Calculated properties

According to WC, Ti$_3$S$_5$ (space group #15) has an enthalpy of formation of -1.5 eV per atom.

At the DFT (PBEsol) level, Ca$_4$In$_4$AsP$_3$ (space group #6) shows an average DOS within approximately ±0.4 eV of the Fermi level of 0.264 states/eV per atom.

According to DFT-LDA, CrRh$_2$Pb (space group #139) has a power reflection coefficient at 589 nm of 61.31 %, a RI at 589 nm of 3.261, an extinction coefficient at 589 nm of 3.944, a RI at 193 nm of 1.620 and an extinction coefficient at 193 nm of 2.055.

According to EV93, WHf$_3$S$_4$Se$_4$ (space group #9) has an average DOS within approximately ±0.4 eV of the Fermi level of 0.446 states/eV per atom.

According to DFT (PBEsol), MnPt$_2$Ni$_3$ (space group #47) has a volume per atom of 12 Å³/atom.

According to SevenNet-0 (machine-learned potential), HfFeSb (space group P63mc) has a volume per atom of 18 Å³/atom.

At the HSE06+D3(BJ) level, C$_6$H$_{10}$S$_6$ (space group #5) (under 6 GPa) shows a calculated E$_{gap}$ of 2.4 eV.

According to DFT (PBEsol), rosiaite-type NiSb2O6 (space group P-31m) (at 6 GPa) has a volume per atom of 11 Å³/atom.